Computed values

At the MACE-MPA-0 (machine-learned potential) level, ordered BeZn0.75Cd0.25S0.5Te1.5 [Fmm2] shows a polycrystalline transverse sound velocity of 2.211 km/s and an elastic Debye temperature θD of 253.0 K. According to PET-OMat-S (machine-learned potential), Sr2Mg2Zn3CuSi4 [Cm] has a polycrystalline transverse sound velocity of 2.436 km/s and an elastic Debye temperature θD of 299.3 K. According to DFT (r2SCAN), MoFe2Pt3 intermetallic [P4/mmm] has a polycrystalline transverse sound velocity of 2.767 km/s and an elastic Debye temperature θD of 378.5 K. According to DFT (PBEsol), InAl2P2As [I-4m2] has a polycrystalline transverse sound velocity of 3.228 km/s and an elastic Debye temperature θD of 377.7 K. According to PET-MAD-S 1.6+D3(BJ) (machine-learned potential), Cd4Zn6SeS3Te6 [Cm] has a polycrystalline transverse sound velocity of 1.908 km/s and an elastic Debye temperature θD of 212.2 K. According to EAM (force field), Fe7Co2Al3 intermetallic [Immm] has a polycrystalline transverse sound velocity of 3.265 km/s and an elastic Debye temperature θD of 468.4 K. According to PET-OMat-S (machine-learned potential), W5MoAlNi intermetallic [Pmm2] has a polycrystalline transverse sound velocity of 2.659 km/s and an elastic Debye temperature θD of 356.6 K. According to DFT (PBEsol), ordered Sc2Co3In0.5Ga0.5 [P-3m1] has a polycrystalline transverse sound velocity of 2.548 km/s and an elastic Debye temperature θD of 351.9 K. At the PET-MAD-S 1.6 (machine-learned potential) level, Sr3Zn3Cd2InGa6 [C2] shows a polycrystalline transverse sound velocity of 2.319 km/s and an elastic Debye temperature θD of 274.0 K. According to PET-OMat-S (machine-learned potential), RuZn3Cd3 intermetallic [C2/m] has a polycrystalline transverse sound velocity of 2.162 km/s and an elastic Debye temperature θD of 272.6 K. At the DFT (r2SCAN) level, Sc6RuIr4 [Immm] shows a polycrystalline transverse sound velocity of 2.548 km/s and an elastic Debye temperature θD of 325.0 K. At the PET-OMAD-S (machine-learned potential) level, ordered Ba1.5Sr1.5SnTe4 [Pm] shows a polycrystalline transverse sound velocity of 1.772 km/s and an elastic Debye temperature θD of 175.3 K. According to PET-OMat-S (machine-learned potential), TiMo2Si2Ge4 [C2] has a polycrystalline transverse sound velocity of 3.874 km/s and an elastic Debye temperature θD of 518.0 K. At the hybrid DFT (HSE06) level, Al2InGaP3Sb [Amm2] shows a polycrystalline transverse sound velocity of 3.258 km/s and an elastic Debye temperature θD of 375.3 K. According to Stillinger-Weber (force field), Cd2Zn4S2TeSe3 [Cm] has a polycrystalline transverse sound velocity of 2.618 km/s and an elastic Debye temperature θD of 299.3 K. At the MACE-MPA-0 (machine-learned potential) level, Pd2Ni2SnGe [P-1] shows a polycrystalline transverse sound velocity of 1.579 km/s and an elastic Debye temperature θD of 215.5 K.